First-principles data

loss of one F atom from adsorbed TiF$_{2}$ to the surface, forming TiF* and F*, on Al-terminated Al$_{3}$Ti(110) by harmonic transition-state theory on optB88-vdW//rev-vdW-DF2 (remark: the same calculation in rev-vdW-DF2 missed its lab check on barriers) → log10(k$_{f}$/s⁻¹) at 200 °C 2.3, log10(k$_{f}$/s⁻¹) at 300 °C 4.3, log10(k$_{f}$/s⁻¹) at 400 °C 5.7, log10 of the backward rate constant in site⁻¹ s⁻¹ at 300 °C and unit coverages 9.7
amorphous In-Ga-Zn-O (In:Ga:Zn = 3:2:1), O atom (bonded to 1 In, 1 Ga and 1 Zn; 3.83 Å from the defect) at an O vacancy (charge 0; the missing O was bonded to 2 In and 1 Zn; nearest metals In at 1.6 Å, In at 2.3 Å, Ga at 2.8 Å, Zn at 2.9 Å and Ga at 3.4 Å) by HSE06 on r2SCAN geometries (remark: such values missed their lab check; a learned potential made the glass) → ¹⁷O QCC (C_Q) -5.29 MHz
single Ca adatom on a free-standing h-BN monolayer containing a single N vacancy by HSE06+rVV10 on r2SCAN+rVV10 geometries (remark: not checked against measurements) → crossing barrier from the upper face to the lower face, with the landed adatom as initial state 3.75 eV, through-sheet diffusion barrier from below, starting at the landing site 3.75 eV
tetragonal (P42/nmc) HfO2 with La on 12.5% of the cation sites and compensating vacancies on 3.12% of the O sites, with the dopants clustered on neighbouring sites, fully relaxed Hf$_{28}$La$_{4}$O$_{62}$ supercell by DFT-LDA (remark: not checked against measurements; the tetragonal cell is distorted, and is tetragonal only on average) → pseudocubic short-axis length 5.087 Å, intermediate axis length of the pseudocubic unit cell 5.106 Å, longest pseudocubic lattice constant 5.156 Å
InAs(110) surface without adsorbates, reaction MoO2Cl2 → MoO2Cl* + Cl* (dissociative adsorption), 1.57 nm² surface cell by r2SCAN+rVV10 (remark: this method missed its lab check on barriers) → E$_{a}$ (relative to the adsorbed state) 0.17 eV, relative energy of the transition state (zero = separated reactants) -1.23 eV, backward reaction barrier 0.52 eV
scission of surface-bound RhH(CO)$_{3}$ into surface-bound RhH(CO)$_{2}$ and CO on Rh(111) by rev-vdW-DF2 (remark: this method missed its lab check) → reaction barrier measured from the adsorbed reactant 0.24 eV
InGaZnO$_{4}$ (amorphous, low density, 4.75 g/cm³), Ga atom (bonded to 4 O; 3.88 Å from the defect) at an O vacancy (charge +2; the missing O was bonded to 1 Ga and 2 Zn; nearest metals Ga at 2.5 Å, Zn at 2.8 Å, Zn at 2.9 Å, In at 3.0 Å and Ga at 3.7 Å) by r2SCAN meta-GGA (remark: not checked against measurements; a learned potential made the glass; without the cell's charged background, about 0.2 eV higher per unit of positive charge; with the core hole its sign may differ) → Ga 1s binding energy shift in the initial-state approximation, relative to the Ga mean in the pristine film -0.29 eV, Ga 1s binding energy shift without final-state effects, relative to the same atom in the absence of the defect 0.25 eV
gas-phase reaction SiH3CH2CHCH2 → CH3CHCH2 + SiH2 by ωB97M-V//PBE0-D3(BJ) (remark: this method missed its lab check on main-group barriers) → ΔH‡(298 K), single step 286.7 kJ/mol